When the aqueous-phase oxidation of Ge(SiH3)(OH)2-SiH3 (a model cluster for SiGe) with H2O2 at the Ge-Si bond (3 extra explicit H2O, [etchant] = 1 M, multistep oxidation pathway) is calculated with ωB97M-V/C-PCM//B3LYP-D4 (remark: this method missed its lab check), the ΔG_PC relative to isolated reactants (T = 25 °C) is -443.8 kJ mol⁻¹.
We ran PBE0-D3(BJ)/SMD//B3LYP-D4 on the breaking of the Si-N bond by OH⁻(aq) in SiN_x modeled as the cluster Si(NH2)2(OH)-NH2 (associative pathway, 3 additional explicit waters, etchant concentration 1 mol/L) (remark: this method missed its lab check) and found that its ΔG_PC relative to isolated reactants (T = 25 °C) is -44.5 kJ mol⁻¹.
We ran ωB97M-V/SMD//B3LYP-D4 on the aqueous cleavage of the Si-Si bond of Si(OSiH3)(SiH3)(OH)-SiH3 (a cluster model of silicon with oxygen) by OH⁻ (associative pathway, 3 additional explicit waters, etchant concentration 1 mol/L) (remark: this method missed its lab check) and found that its ΔG_PC relative to isolated reactants (T = 25 °C) is -128.8 kJ mol⁻¹.
When the wet-etch step in which HF in water breaks the Si-Sn bond of the SiGeSn cluster model SiF3-SnH3 (associative pathway, 3 additional explicit waters, etchant concentration 1 mol/L) is calculated with ωB97M-V/SMD//B3LYP-D4 (remark: this method missed its lab check), the ΔG_PC relative to isolated reactants (T = 25 °C) is -80.8 kJ mol⁻¹.
When the wet-etch step in which HF in water breaks the Y-O bond of the Y2O3 cluster model YCl2(H2O)-OY(OH)2(H2O) (3 additional explicit water molecules, 1 M etchant, pathway in which the metal first binds the incoming group) is calculated with ωB97M-V/SMD//B3LYP-D4 (remark: this method missed its lab check; includes the metal's uptake of water; the metal may hold too few waters; forms with a further bridge, which can be much lower, were left out), the ΔG_PC relative to isolated reactants (T = 25 °C) is -94.3 kJ mol⁻¹.
We ran r2SCAN-D4/SMD//B3LYP-D4 on aqueous-phase scission of the tin–oxygen bond in Sn(OH)3-OSn(OH)3 (a molecular model for SnO2) by the F⁻ ion (4 additional explicit water molecules, 1 M etchant, pathway in which the metal first binds the incoming group) (remark: this method missed its lab check; includes the metal's uptake of water; the metal may hold too few waters; forms with a further bridge, which can be much lower, were left out) and found that its ΔG_PC relative to isolated reactants (T = 25 °C) is -97.4 kJ mol⁻¹.
When acid attack by aqueous H3O⁺ on the silicon nitride model cluster Si(NHSiH3)2(NH2)-NHSiH3 with hydrolysis of its Si–N bond (associative pathway, 3 additional explicit waters, etchant concentration 1 mol/L) is calculated with LC-ωPBE-D3(BJ)/SMD//B3LYP-D4 (remark: this method missed its lab check), the ΔG_PC relative to isolated reactants (T = 25 °C) is -55.8 kJ mol⁻¹.
We ran ωB97M-V/SMD//B3LYP-D4 on Ge–Si bond cleavage in GeH(OH)2-SiH3 (a cluster model of SiGe) by OH⁻ in aqueous solution (associative pathway, 3 additional explicit waters, etchant concentration 1 mol/L) (remark: this method missed its lab check) and found that its ΔG_PC relative to isolated reactants (T = 25 °C) is -23.9 kJ mol⁻¹.
We ran PBE0-D3(BJ)/SMD//B3LYP-D4 on acid attack by aqueous H3O⁺ on the silicon nitride model cluster Si(NH2)3-NH2 with hydrolysis of its Si–N bond (associative pathway, 3 additional explicit waters, etchant concentration 1 mol/L) (remark: this method missed its lab check) and found that its ΔG_PC relative to isolated reactants (T = 25 °C) is -136.0 kJ mol⁻¹.
We ran ωB97M-V/C-PCM//B3LYP-D4 on the aqueous-phase oxidation of GaCl2(H2O)-AsH2 (a model cluster for GaAs) with Br2 at the Ga-As bond (3 extra explicit H2O, [etchant] = 1 M, multistep oxidation pathway) (remark: this method missed its lab check; includes the metal's uptake of water; the metal may hold too few waters) and found that its ΔG_PC relative to isolated reactants (T = 25 °C) is -198.7 kJ mol⁻¹.
We ran LC-ωPBE-D3(BJ)/SMD//B3LYP-D4 on the aqueous-phase HF attack that cleaves the Hf–O bond of the Hf-silicate model cluster HfF3-OSi(OH)3 (3 additional explicit water molecules, 1 M etchant, pathway in which the metal first binds the incoming group) (remark: this method missed its lab check; includes the metal's uptake of water; the metal may hold too few waters; forms with a further bridge, which can be much lower, were left out) and found that its ΔG_PC relative to isolated reactants (T = 25 °C) is -95.3 kJ mol⁻¹.
We ran ωB97M-V/C-PCM//B3LYP-D4 on the aqueous hydrolysis of the silicon model compound Si(OH)3-SiH2OH at the Si-Si bond (associative mechanism, in pure water, 3 extra water molecules treated explicitly) (remark: this method missed its lab check) and found that its ΔG_PC relative to isolated reactants (T = 25 °C) is -118.5 kJ mol⁻¹.